OFR2 run on Al2Sn2Se3S [Fmm2], -3% uniaxial strain along [010] finished: atomic volume = 24.6 Å³ per atom
DFT (PBEsol) run on AuCu4Ag [No. 216] finished: atomic volume = 13.2 Å³ per atom
r2SCAN meta-GGA run on MgZr2Rh [No. 99], at 6 GPa finished: atomic volume = 18.6 Å³ per atom
SCAN+rVV10 run on In2Ga2Se3Te [No. 8] finished: atomic volume = 28.3 Å³ per atom
MACE-MPA-0 (machine-learned potential) run on BaSrInAsO6 [No. 216] finished: atomic volume = 13.2 Å³ per atom
rVV10 run on Pt3S4TeSe [No. 8] finished: atomic volume = 21.2 Å³ per atom
r2SCAN meta-GGA run on SrRu2O6 [No. 162], ε_biax = -0.8% in the (10-10) plane finished: atomic volume = 13.5 Å³ per atom
HSE06 hybrid DFT run on Sc2RuAg2 [No. 139] finished: atomic volume = 17.9 Å³ per atom